{"compound": "Fe2Mo3O12", "space_group": "Pbcn", "system": "(100) surface, slab: large", "method": "the study of adsorption in HSE06+D4 (starting from r2SCAN's structures)", "adsorption energy of NH3 by HSE06+D4 [eV]": -1.28}